Simulation summary

When CaPtSi (Pnma, No. 62) (structure optimized with r2SCAN, axes chosen so that c > a > b) is calculated with LAK, the ρλ along the a axis at constant λ is 21.7 ×10⁻¹⁶ Ω m², the ρ₀λ product along b (constant mean free path approximation) is 12.1 ×10⁻¹⁶ Ω m², the product of bulk resistivity and electron mean free path for current along c, with constant mean free path is 16.9 ×10⁻¹⁶ Ω m² and the ρ0λ from the directionally averaged conductivity in the constant-mean-free-path approximation is 15.9 ×10⁻¹⁶ Ω m².

When an ordered monolayer of the amine C8H19N (R-NH2 → RNH2*, R = octyl) on bare monoclinic WO3(001) (1.84 molecules per nm², 1 per cell) is calculated with rev-vdW-DF2 (remark: not checked against measurements), the energy of reaction per attached molecule starting from the unfunctionalised substrate and the gas (negative if downhill) is -2.10 eV and the area-normalised energy of reaction between the uncoated substrate and the vapour (negative when exothermic) is -3.9 eV/nm².

When polar o-phase HfO2 with Ce replacing 6.25% of the cations plane by plane, in adjacent cation planes normal to its b axis (Hf30Ce2O64 cell at its equilibrium lattice parameters) is calculated with r²SCAN, the mean strain-clamped static permittivity, electronic plus ionic is 22.9, the κ along the long axis a (static, fixed strain) is 20.2, the static dielectric constant along b at fixed strain is 24.8 and the ε33^S (static, polar axis c) is 23.8.

We ran r²SCAN on an O atom (bonded to 1 In and 2 Ga; 3.29 Å from the defect) at interstitial H (charge -1; as H on metal; nearest metals Ga at 1.5 Å, In at 3.0 Å, In at 3.0 Å, Ga at 3.1 Å and Ga at 3.2 Å) in indium gallium oxide (amorphous, 1 In per 2 Ga) (remark: not checked against measurements; a learned potential made the glass; usually not the lowest form at this charge; without the cell's charged background, about 0.2 eV higher per unit of positive charge; with the core hole its sign may differ) and found that its initial-state oxygen 1s core-electron binding energy minus its mean value in the film without defects is -0.05 eV and its O 1s BE shift (initial state only, same atom, defective minus pristine) is -0.07 eV.

We ran r²SCAN on a (1 1 1)-oriented surface of ZrC (Fm-3m, No. 225) (16.3 Å slab, with a stepped cut in a cell of 6.66 × 6.66 Å at 60°, for the C atom 0.02 Å below the outermost atom) (remark: may depend on the slab's thickness; r2SCAN probably overstates the clean faces' magnetism) and found that its Bader charge is -1.00 e, its closest C–C separation is 1.331 Å and its atomic magnetic moment is 0.02 Bohr magnetons.

We ran r²SCAN on InGaZnO4 (R3m) with Si on 4% of the In sites (4.9×10²⁰ cm⁻³) (crystal with Ga and Zn in separate layers, periodic array of neutral dopants, at the undoped r2SCAN lattice, no spin-orbit coupling) (remark: not checked against measurements) and found that its Fermi level relative to the conduction band minimum in the rigid-band model of the undoped host with the same number of electrons is 0.788 eV and its DOS(EF) of the pristine host under equivalent rigid-band electron doping is 1.1e+21 per eV per cm³.

When a Ru-for-Si substitution (RuSi) in 4H-SiC (substitutional site 2b, coordination number 4 with C ligands, mean bond length at the site 1.89 Å) is calculated with r2SCAN with HSE06 band edges (remark: less sure for a partly filled d or f shell; the host's gap may be too narrow), the (+1/0) charge transition level above the VBM is 0.92 eV, the (+1/0) charge transition level below the CBM is 2.22 eV, the (0/−1) charge transition level above the VBM is 2.82 eV and the (0/−1) charge transition level below the CBM is 0.31 eV.

We ran detailed balance with unit sticking on RPBE//rev-vdW-DF2 on WI3 on tetragonal WSi2(112) with Si termination (remark: the same calculation in rev-vdW-DF2 missed its lab check on binding energies) and found that its log10 of the desorption rate constant in s⁻¹ at 200 °C is -27.6, its log10 of the desorption rate constant in s⁻¹ at 300 °C is -19.6 and its log10 of the desorption rate constant in s⁻¹ at 400 °C is -14.0.

When tricarbonyl(cycloheptatriene)molybdenum adsorbed on amorphous MoO3 with 4.1 OH per nm² (a model of molybdenum's native oxide) (1.46 nm² cell, gas at 10 Pa) is calculated with transition-state theory on optB88-vdW//r2SCAN+rVV10 (remark: not checked against measurements; an electron probably moves on adsorption; one patch of a glass that a learned potential made), the log10(θ) at adsorption-desorption equilibrium for the intact molecule, 250 °C, reactions ignored is -2.2.

We ran PBEsol (partly with r2SCAN force constants) + T-matrix on Pt on Ge's site in zinc-blende GeSi (F-43m) (ordered model, neutral) (remark: not checked against measurements; rough, as its electronic state depends on the k-points; the real, disordered material conducts heat much less well; rough, as an atom is too loosely held to be harmonic; the force constants are rough) and found that its phonon-scattering resonance frequency f_res is 0.65 THz.

We ran r2SCAN + T-matrix and Boltzmann transport on a P-for-O substitution (PO) in bixbyite In2O3 (1×10²⁰ cm⁻³ defects in the +1 charge state, P displaced from the lattice site on relaxation, without phonon–carrier scattering) (remark: this method missed its lab check on dopants that give free carriers; the defect's scattering is probably a little low) and found that its loss of lattice thermal conductivity (LTC) at 300 K is 24 % and its defect-induced thermal resistivity at 300 K is 24 m K/kW.

When an isolated pair of neutral Ge and La atoms (lowest electronic state found, relative to the separate atoms) is calculated with scalar-relativistic Hartree-Fock (remark: not checked against measurements), the pair potential V(r) at r = 2.2 Å is 1.034 eV and the pair potential V(r) at r = 2.4 Å is -0.346 eV.

When the gas-phase dissociative electron attachment e⁻ + GeMe2(SiH3) → GeMe(SiH3)⁻ + CH3 is calculated with PBE0-D3(BJ)//ωB97X-D3(BJ) (remark: not checked against measurements), the Eth (thermochemical, 0 K) is 0.95 eV.

When one Ti atom on suspended graphene with a tetravacancy of one C and its three nearest neighbours, mono-H-terminated at all 6 rim atoms is calculated with r2SCAN+rVV10 (remark: this method missed its lab check), the −ΔE_ads at the most stable site, relative to the free atom is 2.69 eV, the penetration transition-state energy vs. free atom is -2.50 eV, the relative energy of the deepest site (zero: Ti atom in its bulk) is 2.19 eV, the transition-state energy for passing through the sheet, relative to bulk Ti is 2.37 eV, the most favourable site energy, adatom on the perfect sheet taken as zero is -1.19 eV and the energy change from an adatom on the pristine sheet to the transition state for crossing the sheet is -1.00 eV.

We ran PBEsol on the band of the Al-O stretch of OH bonded to two Al and Hf (mixed with the motion of the slab's own bonds; Hf-O stretch of OH bonded to Hf; one mode per cell) at the reacting site after the step O-HfCl3* + H2O → O-HfCl2(OH)* + HCl (earlier: HfCl4 binds at O-H and loses Cl as HCl) on (0001)-oriented α-Al2O3 with a hydroxylated surface (15.3 bridging OH sites/nm²) (cell area 1.4 nm²) (remark: such values missed their lab check in r2SCAN+rVV10; the product may have lower forms; less sure, as it couples to atoms that were held) and found that its harmonic vibrational frequency is 625 cm⁻¹.

We ran LAK on r2SCAN geometries on a Ga atom (bonded to 4 O; 3.99 Å from the defect) at interstitial H (charge +1; as a hydroxyl; nearest metals Zn at 2.3 Å, Ga at 2.4 Å, In at 2.5 Å, In at 2.8 Å and Zn at 3.0 Å) in a-InGaZnO4 obtained at a quenching rate of 3 K ps⁻¹ (remark: such values missed their lab check; a learned potential made the glass; includes a lasting rearrangement of the glass) and found that its ⁷¹Ga QCC (C_Q) is 24.0 MHz.